| formula | case | method | remark | activation barrier from the adsorbed reactant [eV] |
|---|---|---|---|---|
| SiFCH3* fragmentation step giving CH3* + SiF* on an Mo(110) slab | - | r2SCAN+rVV10//rev-vdW-DF2 | the same calculation in rev-vdW-DF2 missed its lab check | 0.28 |
| *Si2H6 → *SiH3SiH2 + *H on Ru(0001) predosed with oxygen to 11.8 atoms nm⁻² | slab area 1.02 × 10⁻¹⁴ cm² per cell | rev-vdW-DF2 | this method missed its lab check on clean surfaces' barriers; it may split as it lands | 0.06 |